Computed values

With LAK + a Boltzmann-Landauer line model, we obtain for a polycrystalline CsCl-type NiAl interconnect line with no liner (AR = 2 (depth/width), T = 295 K, fully diffuse walls (p = 0), grain size equal to line width) (remark: not checked against measurements; some of the line model's inputs missed their lab checks; the grain boundaries' resistance may not be converged; the grain boundaries' resistance may depend on the cell) a resistance per length, 8 nm wide trench of 1850 Ω/μm, a resistance per length, 10 nm wide trench of 1010 Ω/μm, a resistance per length, 15 nm wide trench of 344 Ω/μm, a resistance per length, 20 nm wide trench of 164 Ω/μm and a resistance per length, 50 nm wide trench of 17.5 Ω/μm.
With r2SCAN + a Boltzmann-Landauer line model, we obtain for a polycrystalline bcc W interconnect line with a 0.5 nm nonconducting liner (trench twice as deep as wide, 295 K, diffuse walls, grains as long as the conductor is wide) (remark: not checked against measurements; some of the line model's inputs missed their lab checks) a resistance per length, 8 nm wide trench of 3280 Ω/μm, a resistance per length, 10 nm wide trench of 1640 Ω/μm, a resistance per length, 15 nm wide trench of 492 Ω/μm, a resistance per length, 20 nm wide trench of 217 Ω/μm and a resistance per length, 50 nm wide trench of 19.0 Ω/μm.
With PBEsol + a Boltzmann-Landauer line model, we obtain for a polycrystalline hcp Ru interconnect line with a 2 nm nonconducting liner (trench twice as deep as wide, 295 K, diffuse walls, grains as long as the conductor is wide) (remark: not checked against measurements; some of the line model's inputs missed their lab checks; the grain boundaries' resistance may not be converged) a resistance per length, 10 nm wide trench of 2160 Ω/μm, a resistance per length, 15 nm wide trench of 505 Ω/μm, a resistance per length, 20 nm wide trench of 207 Ω/μm and a resistance per length, 50 nm wide trench of 18.3 Ω/μm.
With PBEsol + a Boltzmann-Landauer line model, we obtain for a polycrystalline fcc Au interconnect line with no liner (AR = 2 (depth/width), T = 295 K, fully diffuse walls (p = 0), grain size equal to line width) (remark: not checked against measurements; some of the line model's inputs missed their lab checks; the grain boundaries' resistance may not be converged; the grain boundaries' resistance may depend on the cell) a resistance per length, 8 nm wide trench of 1020 Ω/μm, a resistance per length, 10 nm wide trench of 549 Ω/μm, a resistance per length, 15 nm wide trench of 180 Ω/μm, a resistance per length, 20 nm wide trench of 83.0 Ω/μm and a resistance per length, 50 nm wide trench of 8.03 Ω/μm.
With r2SCAN + a Boltzmann-Landauer line model, we obtain for a polycrystalline fluorite CoSi2 interconnect line with a 1 nm nonconducting liner (trench twice as deep as wide, 295 K, diffuse walls, grain length three times the conductor's width) (remark: not checked against measurements; some of the line model's inputs missed their lab checks; the grain boundaries' resistance may not be converged; a grain boundary is taken without spin, though a magnetic state lies lower; the grain boundaries' resistance may depend on the cell) a resistance per length, 12 nm wide trench of 997 Ω/μm.
Calculations on a polycrystalline fcc Al interconnect line with a 1 nm nonconducting liner (trench twice as deep as wide, 295 K, diffuse walls, grain length three times the conductor's width) with LAK + a Boltzmann-Landauer line model (remark: not checked against measurements; some of the line model's inputs missed their lab checks) yield a resistance per length, 12 nm wide trench of 317 Ω/μm.
With r2SCAN + a Boltzmann-Landauer line model, we obtain for a polycrystalline C54 TiSi2 interconnect line with a 1 nm nonconducting liner (trench twice as deep as wide, 295 K, diffuse walls, grain length a third of the conductor's width) (remark: not checked against measurements; some of the line model's inputs missed their lab checks) a resistance per length, 12 nm wide trench of 3540 Ω/μm.
Calculations on a polycrystalline bcc Mo interconnect line with a 1 nm nonconducting liner (trench twice as deep as wide, 295 K, diffuse walls, no grain boundaries) with r2SCAN + a Boltzmann-Landauer line model (remark: not checked against measurements; some of the line model's inputs missed their lab checks) yield a resistance per length, 12 nm wide trench of 422 Ω/μm.
With LAK + a Boltzmann-Landauer line model, we obtain for a polycrystalline fcc Rh interconnect line with no liner (AR = 2 (depth/width), T = 295 K, fully diffuse walls (p = 0), grain size equal to line width) (remark: not checked against measurements; some of the line model's inputs missed their lab checks; the functionals differ widely on the bulk resistivity) a resistance per length, 8 nm wide trench of 1090 Ω/μm, a resistance per length, 10 nm wide trench of 614 Ω/μm, a resistance per length, 15 nm wide trench of 225 Ω/μm, a resistance per length, 20 nm wide trench of 113 Ω/μm and a resistance per length, 50 nm wide trench of 14.2 Ω/μm.
With LAK + a Boltzmann-Landauer line model, we obtain for a polycrystalline MnP-type NiSi interconnect line with a 1 nm nonconducting liner (trench twice as deep as wide, 295 K, diffuse walls, no grain boundaries) (remark: not checked against measurements; some of the line model's inputs missed their lab checks) a resistance per length, 12 nm wide trench of 835 Ω/μm.
Calculations on a polycrystalline CsCl-type IrAl interconnect line with a 1 nm nonconducting liner (trench twice as deep as wide, 295 K, diffuse walls, grain length three times the conductor's width) with PBEsol+SOC + a Boltzmann-Landauer line model (remark: not checked against measurements; some of the line model's inputs missed their lab checks; the functionals differ widely on the bulk resistivity; the grain boundaries' resistance may not be converged) yield a resistance per length, 12 nm wide trench of 2290 Ω/μm.